DFT results

Task: estimate the r²SCAN result for the (100) surface of Pt7Ag5 in P2/m (17.8 Å film).
Answer: mean distance to the nearest neighbour 2.757 Å, distance between the film's outermost nuclei 16.37 Å and shortest distance between two atoms 2.663 Å

Q: What does HSE give for the (010) surface plane of HfSnGe₂O₈ in Imm2 (t_film = 9.9 Å)?
A: The mean distance to the nearest neighbour is 1.859 Å, the distance between the film's outermost nuclei is 9.364 Å and the shortest distance between two atoms is 1.743 Å.

Task: estimate the r²SCAN result for the (110) surface plane of ordered Mg₀.₈Zn₀.₂Rh in P4/mmm (t_film = 4.3 Å).
Answer: mean distance to the nearest neighbour 2.589 Å, distance between the film's outermost nuclei 2.999 Å and shortest distance between two atoms 2.548 Å

Task: estimate the r²SCAN result for the (010) surface plane of Hf₃BSe₃ in P2₁/m (t_film = 3.6 Å).
Answer: mean distance to the nearest neighbour 2.360 Å, distance between the film's outermost nuclei 3.397 Å and shortest distance between two atoms 2.150 Å